Simulation summary

Task: estimate the r2SCAN+rVV10 result for a shorted capacitor of wurtzite Al0.67Sc0.33N (0001) between Pt(111) electrodes (8 cation planes thick, ordered alloy with zigzag chains of the rarer cation, fcc Pt strained to fit the film, abrupt single-domain model, with 1/3 N added for each outermost cation at its top interface, polarized toward the top interface) (remark: not checked against measurements).
Answer: internal electric field along the film normal (positive along the polarization) 2.1 MV/cm

Task: estimate the r2SCAN+rVV10 result for GeH4-adsorbed hydroxylated m-ZrO2 (-111) surface, 4.5 bridging OH groups/nm² (coverage 0.75 per nm², intact).
Answer: E_def(surface) 0.01 eV, distortion energy of the adsorbate, E_dist,ads 0.01 eV, interaction energy between the deformed adsorbate and the deformed surface -0.43 eV, dispersion component of the adsorption energy from the nonlocal correlation functional -0.21 eV, ΔZPVE upon adsorption 0.04 eV and highest-frequency harmonic mode of the adsorbate 2206 cm⁻¹

Task: estimate the DFT (PBEsol) result for the Al adatom on Al/Sc-terminated L12 Al3Sc(111) (ideal cut) (remark: not checked against measurements).
Answer: E_form^eff (T = 300 °C, vs. bulk crystal at exact stoichiometry) 0.46 eV

Q: What does PBEsol + transition-state theory with r2SCAN vibrations give for calcium monosilicide in Cmcm (0.2 at.% excess Ca) (remark: the same calculation in r2SCAN missed its lab check on diffusion in compounds; a lower path may exist)?
A: The local Arrhenius slope at 300 °C, as an activation energy, of the net-transport (not tracer) diffusivity of Ca in the b direction is 3.09 eV, the log10 of the mass-transport (non-tracer) diffusion coefficient of Ca along the b axis in cm²/s at 100 °C is -44.1, the log10 of the mass-transport (non-tracer) diffusion coefficient of Ca along the b axis in cm²/s at 300 °C is -29.4 and the log10 of the mass-transport (non-tracer) diffusion coefficient of Ca along the b axis in cm²/s at 400 °C is -25.4.

Q: What does DFT (r2SCAN) give for an O atom (bonded to 2 Ga and 2 Zn; to 1 Ga and 2 Zn without the defect; 3.53 Å from the defect) at an O vacancy (charge 0; the missing O was bonded to 2 Ga and 2 Zn; nearest metals Ga at 1.4 Å, Zn at 1.6 Å, Zn at 2.3 Å, Ga at 2.4 Å and Zn at 3.5 Å) in amorphous InGaZnO4 (remark: such values missed their lab check; a learned potential made the glass)?
A: The C_Q (e²qQ/h) of ¹⁷O is -3.01 MHz and the EFG tensor asymmetry is 0.35.

Task: estimate the r2SCAN-D4//PBE0-D3(BJ) result for gaseous [V(iPr)4]2 (remark: a ground state's spin is unsure).
Answer: E(triplet) − E(singlet) 0.0 kJ/mol

Q: What does RPBE//rev-vdW-DF2 give for H2* on Mo(110) with C5H5 preadsorbed at 1.7 nm⁻² (1.75 nm² cell) (remark: the same calculation in rev-vdW-DF2 missed its lab check on clean surfaces)?
A: The E_ads (negative if bound) is -0.17 eV.

Q: What does ωB97M-V//ωB97X-D3(BJ) give for the gas-phase dissociation GaMe3(NH3)⁻ (in loosely held pieces) → GaMe2(NH3) + CH3⁻ (remark: not checked against measurements; the ion is at best metastable; a dipole-bound anion wouldn't show in this basis)?
A: The D(0 K) is 2.63 eV.